First-principles data

According to DFT-HSE06, vanadium (V, which isn't a vacancy) on Si's site next to a vacancy of Si in 4H-SiC [P63mc] (remark: V_Si–v_Si(-4) may not be converged; V_Si–v_Si can rearrange into a lower defect; v_Si(-4) may not be converged; v_Si can rearrange into a lower defect) has an association energy for n-type limit, E_F = E_c (positive if bound) of -0.21 eV.